DFT results

ZnSiAsP (space group #24); r2SCAN; conduction band edge slope dE_c/dT at 300 K with fixed lattice parameters: -0.18 meV/K; ZPR_c at fixed lattice constants: -39 meV; electron–phonon renormalisation of the conduction band minimum at 300 K with fixed lattice parameters: -74 meV
Sr3La3Zn2RuO12 (space group #8); r2SCAN and PBEsol+U; band center of the strongest IR absorption: 267 1/cm; IIR of the strongest band: 2246 km/mol; sum of IR intensities: 18971 km/mol; ωLO,max: 762 1/cm
SrCrP2O7 (space group #14); r2SCAN+U; √⟨u²⟩ per Cartesian component for Sr at 0 K: 0.042 Å; √⟨u²⟩ per Cartesian component for Cr at 0 K: 0.043 Å; √⟨u²⟩ per Cartesian component for P at 0 K: 0.041 Å; √⟨u²⟩ per Cartesian component for O at 0 K: 0.059 Å
Ba5Ru2O10 (space group C2221); r2SCAN and HSE06 (remark: signs depend on the cell's orientation); piezoelectric coefficient d14: -2.9 pC/N; piezoelectric coefficient d25: 0.1 pC/N; piezoelectric coefficient d36: -2.6 pC/N